First-principles data

r2SCAN+rVV10 predicts that perovskite SrTiO3 with 3 Ba for Sr in 4 formula units (lowest arrangement found, (001) film at -2% biaxial strain, space group P4mm, pseudocubic axes a ≤ b) (remark: this method missed its lab check; for one orientation of the dopants; the cell is polar, so this may be a frozen ferroelectric's response; r2SCAN+rVV10 missed a lab check of how strain shifts anatase's soft mode; omits the quantum motion that keeps real SrTiO3 non-polar) has a soft-mode frequency along the a axis of 118 cm⁻¹, a soft-mode frequency ωs in the b direction of 118 cm⁻¹, a soft-mode wavenumber along c of 173 cm⁻¹, a proportion of the ionic dielectric response along a arising from the soft phonon of 0.21, a fractional soft-mode contribution to ε_ion along b of 0.21 and a proportion of the ionic dielectric response along c arising from the soft phonon of 0.34.
PBEsol predicts that a (110) superlattice of perovskite SrTiO3 and BaTiO3 (3 and 1 cation planes in turn, stress-free, space group Pm, pseudocubic axes a ≤ b) (remark: the same calculation in r2SCAN+rVV10 missed its lab check; functionals disagree on how polar it is; the cell is polar, so this may be a frozen ferroelectric's response; its symmetry isn't settled; omits the quantum motion that keeps real SrTiO3 non-polar) has a soft-mode frequency along the a axis of 100 cm⁻¹, a soft-mode frequency ωs in the b direction of 100 cm⁻¹, a soft-mode wavenumber along c of 79 cm⁻¹, a proportion of the ionic dielectric response along a arising from the soft phonon of 0.28, a fractional soft-mode contribution to ε_ion along b of 0.28 and a proportion of the ionic dielectric response along c arising from the soft phonon of 0.54.
r2SCAN+rVV10 gives SrTiO3 (perovskite) (monoclinic Cm film, (110) epitaxy, isotropic in-plane strain -0.5%, pseudocubic b ≥ a) (remark: this method missed its lab check; functionals disagree on whether it's polar; the cell is polar, so this may be a frozen ferroelectric's response; its symmetry isn't settled; r2SCAN+rVV10 missed a lab check of how strain shifts anatase's soft mode; omits the quantum motion that keeps real SrTiO3 non-polar) a soft-mode frequency along the a axis of 26 cm⁻¹, a soft-mode frequency ωs in the b direction of 26 cm⁻¹, a soft-mode wavenumber along c of 57 cm⁻¹, a proportion of the ionic dielectric response along a arising from the soft phonon of 0.50, a fractional soft-mode contribution to ε_ion along b of 0.42 and a proportion of the ionic dielectric response along c arising from the soft phonon of 0.98.
PBEsol gives RP-structured Ca2ZrO4 (Pbca phase, (001) film at a biaxial misfit strain of -2%, ideal RP parent-cell axes with a ≤ b) (remark: the same calculation in r2SCAN+rVV10 missed its lab check; r2SCAN+rVV10 missed a lab check of how strain shifts anatase's soft mode) a soft-mode frequency along the a axis of 84 cm⁻¹, a soft-mode frequency ωs in the b direction of 84 cm⁻¹, a soft-mode wavenumber along c of 202 cm⁻¹, a proportion of the ionic dielectric response along a arising from the soft phonon of 0.20, a fractional soft-mode contribution to ε_ion along b of 0.20 and a proportion of the ionic dielectric response along c arising from the soft phonon of 0.39.
r2SCAN+rVV10 gives lanthanum-doped TiO2 anatase (4 La in place of titanium and 2 vacant oxygen sites in 8 formula units) (most stable configuration found, cell and ions fully relaxed, P21/c symmetry, ideal anatase axes (a ≤ b)) (remark: this method missed its lab check; the anatase cell is probably only metastable; the anatase cell is partly reconstructed) a soft-mode frequency along the a axis of 190 cm⁻¹, a soft-mode frequency ωs in the b direction of 53 cm⁻¹, a soft-mode wavenumber along c of 149 cm⁻¹, a proportion of the ionic dielectric response along a arising from the soft phonon of 0.21, a fractional soft-mode contribution to ε_ion along b of 0.17 and a proportion of the ionic dielectric response along c arising from the soft phonon of 0.10.
PBEsol gives TiO2 (anatase, 8 f.u. cell, 5 Zr in place of Ti) (one SQS realization, zero-stress geometry, s.g. P2, axes in the parent anatase setting with a ≤ b) (remark: the same calculation in r2SCAN+rVV10 missed its lab check) a soft-mode frequency along the a axis of 249 cm⁻¹, a soft-mode frequency ωs in the b direction of 249 cm⁻¹, a soft-mode wavenumber along c of 300 cm⁻¹, a proportion of the ionic dielectric response along a arising from the soft phonon of 0.23, a fractional soft-mode contribution to ε_ion along b of 0.23 and a proportion of the ionic dielectric response along c arising from the soft phonon of 0.42.
LDA predicts that rutile TiO2 with 1 B_Ti and 1 H_i per 8-f.u. cell (lowest-energy configuration found, relaxed to zero stress, space group P1, parent rutile axes with a ≤ b) (remark: the same calculation in r2SCAN+rVV10 missed its lab check; the cell is polar, so this may be a frozen ferroelectric's response; undoped rutile TiO2 comes out much too soft) has a soft-mode frequency along the a axis of 87 cm⁻¹, a soft-mode frequency ωs in the b direction of 124 cm⁻¹, a soft-mode wavenumber along c of 155 cm⁻¹, a proportion of the ionic dielectric response along a arising from the soft phonon of 0.17, a fractional soft-mode contribution to ε_ion along b of 0.24 and a proportion of the ionic dielectric response along c arising from the soft phonon of 0.15.
r2SCAN+rVV10 gives Ruddlesden-Popper Ca2HfO4 ((001) film at -2% biaxial strain, space group Pbca, the ideal Ruddlesden-Popper cell's axes a ≤ b) (remark: this method missed its lab check; r2SCAN+rVV10 missed a lab check of how strain shifts anatase's soft mode) a soft-mode frequency along the a axis of 90 cm⁻¹, a soft-mode frequency ωs in the b direction of 90 cm⁻¹, a soft-mode wavenumber along c of 202 cm⁻¹, a proportion of the ionic dielectric response along a arising from the soft phonon of 0.16, a fractional soft-mode contribution to ε_ion along b of 0.16 and a proportion of the ionic dielectric response along c arising from the soft phonon of 0.38.
LDA predicts that a rutile cell of 16 TiO2 formula units with 2 Ti replaced with Al and 1 O atom removed ((001) epilayer, +2% biaxial strain, most stable atomic arrangement identified, sp. gr. Cm, ideal rutile crystal axes chosen so that a ≤ b) (remark: the same calculation in r2SCAN+rVV10 missed its lab check; the rutile cell can't hold a distortion that may lower it; the cell is polar, so this may be a frozen ferroelectric's response; r2SCAN+rVV10 missed a lab check of how strain shifts anatase's soft mode; undoped rutile TiO2 comes out much too soft) has a soft-mode frequency along the a axis of 44 cm⁻¹, a soft-mode frequency ωs in the b direction of 44 cm⁻¹, a soft-mode wavenumber along c of 44 cm⁻¹, a proportion of the ionic dielectric response along a arising from the soft phonon of 0.56, a fractional soft-mode contribution to ε_ion along b of 0.56 and a proportion of the ionic dielectric response along c arising from the soft phonon of 0.48.
r2SCAN+rVV10 gives a rutile cell of 8 TiO2 formula units with 2 Ti replaced with Y and 1 O atom removed (most stable of the arrangements considered, (110) epilayer, 0% equibiaxial strain, symmetry Imm2, ideal rutile lattice directions, a no longer than b) (remark: this method missed its lab check; for one orientation of the dopants; r2SCAN+rVV10 missed a lab check of how strain shifts anatase's soft mode; undoped rutile TiO2 comes out much too soft) a soft-mode frequency along the a axis of 251 cm⁻¹, a soft-mode frequency ωs in the b direction of 251 cm⁻¹, a soft-mode wavenumber along c of 123 cm⁻¹, a proportion of the ionic dielectric response along a arising from the soft phonon of 0.29, a fractional soft-mode contribution to ε_ion along b of 0.29 and a proportion of the ionic dielectric response along c arising from the soft phonon of 0.27.
r2SCAN+rVV10 predicts that a coherent, periodic (111) multilayer of perovskite-phase SrTiO3 and SrHfO3 (2 and 2 cation planes in turn, stress-free, space group Pc, pseudocubic axes a ≤ b ≤ c) (remark: this method missed its lab check; omits the quantum motion that keeps real SrTiO3 non-polar) has a soft-mode frequency along the a axis of 99 cm⁻¹, a soft-mode frequency ωs in the b direction of 87 cm⁻¹, a soft-mode wavenumber along c of 87 cm⁻¹, a proportion of the ionic dielectric response along a arising from the soft phonon of 0.11, a fractional soft-mode contribution to ε_ion along b of 0.14 and a proportion of the ionic dielectric response along c arising from the soft phonon of 0.14.
r2SCAN+rVV10 predicts that rutile-structured TiO2 with Ti-site Zr substitution (1 in 8 f.u.) (commensurately strained (110) film on RuO2, P1 structure, indexed on the ideal rutile cell with a ≤ b) (remark: this method missed its lab check; functionals give different space groups; for one orientation of the dopants; the cell is polar, so this may be a frozen ferroelectric's response; r2SCAN+rVV10 missed a lab check of how strain shifts anatase's soft mode; undoped rutile TiO2 comes out much too soft) has a soft-mode frequency along the a axis of 66 cm⁻¹, a soft-mode frequency ωs in the b direction of 26 cm⁻¹, a soft-mode wavenumber along c of 26 cm⁻¹, a proportion of the ionic dielectric response along a arising from the soft phonon of 0.14, a fractional soft-mode contribution to ε_ion along b of 0.29 and a proportion of the ionic dielectric response along c arising from the soft phonon of 0.66.
r2SCAN+rVV10 gives aluminum-doped TiO2 anatase (4 Al in place of titanium and 2 vacant oxygen sites in 8 formula units) (most stable arrangement identified, P1 cell fully relaxed at 0 GPa, ideal anatase axis convention with a ≤ b) (remark: this method missed its lab check; the anatase cell is probably only metastable; the anatase cell is partly reconstructed) a soft-mode frequency along the a axis of 61 cm⁻¹, a soft-mode frequency ωs in the b direction of 61 cm⁻¹, a soft-mode wavenumber along c of 478 cm⁻¹, a proportion of the ionic dielectric response along a arising from the soft phonon of 0.13, a fractional soft-mode contribution to ε_ion along b of 0.21 and a proportion of the ionic dielectric response along c arising from the soft phonon of 0.09.
r2SCAN+rVV10 predicts that TiO2 (rutile) ((101) film strained 25% of the way to the lattice of WO2, space group P1, the ideal rutile cell's axes) (remark: this method missed its lab check; its symmetry isn't settled; r2SCAN+rVV10 missed a lab check of how strain shifts anatase's soft mode; undoped rutile TiO2 comes out much too soft) has a soft-mode frequency along the a axis of 91 cm⁻¹, a soft-mode frequency ωs in the b direction of 80 cm⁻¹, a soft-mode wavenumber along c of 91 cm⁻¹, a proportion of the ionic dielectric response along a arising from the soft phonon of 0.37, a fractional soft-mode contribution to ε_ion along b of 0.11 and a proportion of the ionic dielectric response along c arising from the soft phonon of 0.52.
PBEsol predicts that rutile TiO2 with 6 Ge for Ti in 8 formula units (one quasi-random cell, stress-free, space group Imm2, the ideal rutile cell's axes a ≤ b) (remark: the same calculation in r2SCAN+rVV10 missed its lab check; undoped rutile TiO2 comes out much too soft) has a soft-mode frequency along the a axis of 30 cm⁻¹, a soft-mode frequency ωs in the b direction of 30 cm⁻¹, a soft-mode wavenumber along c of 412 cm⁻¹, a proportion of the ionic dielectric response along a arising from the soft phonon of 0.84, a fractional soft-mode contribution to ε_ion along b of 0.84 and a proportion of the ionic dielectric response along c arising from the soft phonon of 0.89.
r2SCAN+rVV10 predicts that Ga/Sb co-substituted rutile TiO2 (1 Ga and 1 Sb per 8 f.u., each replacing one Ti) (lowest-energy ordering found, stress-free Imm2 structure, ideal rutile setting with a ≤ b) (remark: this method missed its lab check; the cell is polar, so this may be a frozen ferroelectric's response; undoped rutile TiO2 comes out much too soft) has a soft-mode frequency along the a axis of 46 cm⁻¹, a soft-mode frequency ωs in the b direction of 46 cm⁻¹, a soft-mode wavenumber along c of 105 cm⁻¹, a proportion of the ionic dielectric response along a arising from the soft phonon of 0.23, a fractional soft-mode contribution to ε_ion along b of 0.23 and a proportion of the ionic dielectric response along c arising from the soft phonon of 0.69.
LDA predicts that rutile TiO2 with 2 N for O and 1 O vacancy in 8 formula units (lowest arrangement found, stress-free, space group Imm2, the ideal rutile cell's axes a ≤ b) (remark: the same calculation in r2SCAN+rVV10 missed its lab check; undoped rutile TiO2 comes out much too soft) has a soft-mode frequency along the a axis of 124 cm⁻¹, a soft-mode frequency ωs in the b direction of 124 cm⁻¹, a soft-mode wavenumber along c of 135 cm⁻¹, a proportion of the ionic dielectric response along a arising from the soft phonon of 0.18, a fractional soft-mode contribution to ε_ion along b of 0.18 and a proportion of the ionic dielectric response along c arising from the soft phonon of 0.45.
r2SCAN+rVV10 gives rutile TiO2 with 2 Nd for Ti and 1 O vacancy in 16 formula units (lowest arrangement found, stress-free, space group P1, the ideal rutile cell's axes a ≤ b) (remark: this method missed its lab check; the rutile cell is partly reconstructed; the rutile cell can't hold a distortion that may lower it; the cell is polar, so this may be a frozen ferroelectric's response; undoped rutile TiO2 comes out much too soft) a soft-mode frequency along the a axis of 204 cm⁻¹, a soft-mode frequency ωs in the b direction of 54 cm⁻¹, a soft-mode wavenumber along c of 57 cm⁻¹, a proportion of the ionic dielectric response along a arising from the soft phonon of 0.19, a fractional soft-mode contribution to ε_ion along b of 0.13 and a proportion of the ionic dielectric response along c arising from the soft phonon of 0.15.
LDA gives TiO2 (rutile) ((110) film strained 50% of the way to the lattice of MoO2, space group Imma, the ideal rutile cell's axes a ≤ b) (remark: the same calculation in r2SCAN+rVV10 missed its lab check; r2SCAN+rVV10 missed a lab check of how strain shifts anatase's soft mode; undoped rutile TiO2 comes out much too soft) a soft-mode frequency along the a axis of 122 cm⁻¹, a soft-mode frequency ωs in the b direction of 122 cm⁻¹, a soft-mode wavenumber along c of 116 cm⁻¹, a proportion of the ionic dielectric response along a arising from the soft phonon of 0.15, a fractional soft-mode contribution to ε_ion along b of 0.15 and a proportion of the ionic dielectric response along c arising from the soft phonon of 0.27.
PBEsol predicts that rutile-structured TiO2 with Ti-site Sn substitution (7 in 8 f.u.) (one quasi-random cell, stress-free, space group Immm, the ideal rutile cell's axes a ≤ b) (remark: the same calculation in r2SCAN+rVV10 missed its lab check; undoped rutile TiO2 comes out much too soft) has a soft-mode frequency along the a axis of 199 cm⁻¹, a soft-mode frequency ωs in the b direction of 199 cm⁻¹, a soft-mode wavenumber along c of 392 cm⁻¹, a proportion of the ionic dielectric response along a arising from the soft phonon of 0.12, a fractional soft-mode contribution to ε_ion along b of 0.12 and a proportion of the ionic dielectric response along c arising from the soft phonon of 0.81.
r2SCAN+rVV10 gives a (001) superlattice of perovskite SrTiO3 and BaZrO3 (1 and 1 cation planes in turn, stress-free, space group Pc, pseudocubic axes a ≤ b) (remark: this method missed its lab check; the cell is polar, so this may be a frozen ferroelectric's response; omits the quantum motion that keeps real SrTiO3 non-polar) a soft-mode frequency along the a axis of 131 cm⁻¹, a soft-mode frequency ωs in the b direction of 131 cm⁻¹, a soft-mode wavenumber along c of 156 cm⁻¹, a proportion of the ionic dielectric response along a arising from the soft phonon of 0.08, a fractional soft-mode contribution to ε_ion along b of 0.08 and a proportion of the ionic dielectric response along c arising from the soft phonon of 0.13.
r2SCAN+rVV10 predicts that SrTiO3 perovskite with 2 Ga on Ti sites and 1 oxygen vacancy per 4 f.u. (lowest arrangement found, stress-free, space group Amm2, pseudocubic axes a ≤ b ≤ c) (remark: this method missed its lab check; omits the quantum motion that keeps real SrTiO3 non-polar) has a soft-mode frequency along the a axis of 106 cm⁻¹, a soft-mode frequency ωs in the b direction of 95 cm⁻¹, a soft-mode wavenumber along c of 116 cm⁻¹, a proportion of the ionic dielectric response along a arising from the soft phonon of 0.12, a fractional soft-mode contribution to ε_ion along b of 0.51 and a proportion of the ionic dielectric response along c arising from the soft phonon of 0.29.
r2SCAN+rVV10 gives TiO2 (anatase, 8 f.u.) with Sr on 1 of the Ti sites and F on 2 of the O sites (most stable configuration found, cell and ions fully relaxed, P-42m symmetry, ideal anatase axes (a ≤ b)) (remark: this method missed its lab check) a soft-mode frequency along the a axis of 49 cm⁻¹, a soft-mode frequency ωs in the b direction of 49 cm⁻¹, a soft-mode wavenumber along c of 259 cm⁻¹, a proportion of the ionic dielectric response along a arising from the soft phonon of 0.11, a fractional soft-mode contribution to ε_ion along b of 0.11 and a proportion of the ionic dielectric response along c arising from the soft phonon of 0.19.
r2SCAN+rVV10 gives GdScO3 (perovskite) (biaxially strained (001) film, ε = 0%, Pnma structure, pseudocubic axes apc ≤ bpc) (remark: this method missed its lab check; functionals give different space groups; r2SCAN+rVV10 missed a lab check of how strain shifts anatase's soft mode) a soft-mode frequency along the a axis of 172 cm⁻¹, a soft-mode frequency ωs in the b direction of 130 cm⁻¹, a soft-mode wavenumber along c of 172 cm⁻¹, a proportion of the ionic dielectric response along a arising from the soft phonon of 0.28, a fractional soft-mode contribution to ε_ion along b of 0.62 and a proportion of the ionic dielectric response along c arising from the soft phonon of 0.27.